Compound; Case; Theory; Remark; Δn_s in the atomic sphere relative to the same atom without the defect
InGaZnO4 (amorphous, low density, 5.24 g/cm³); "In atom (with a share of the trapped electrons; neighbours O at 2.06, 2.18 and 2.19 Å; nearest metal Zn at 2.63 Å; 1.86 Å from the defect) at an O vacancy (charge 0; the missing O was bonded to 1 In and 3 Zn; nearest metals Zn at 1.8 Å, In at 1.9 Å, Zn at 2.3 Å and Zn at 2.7 Å)"; DFT (r2SCAN); a learned potential made the glass; 0.15